Computed values

Task: estimate the MS1 result for trigonal Nb10Sn7 (P-31m, #162).
Answer: average DOS within approximately ±0.4 eV of the Fermi level 0.618 states/eV per atom

Task: estimate the HSE12 result for the (110) face of tetragonal Y4ScCu5 (P4/mmm, #123) (film thickness 4.8 Å) (remark: doubtful: it includes the strain energy of another functional's geometry).
Answer: surface energy 1.14 J m-2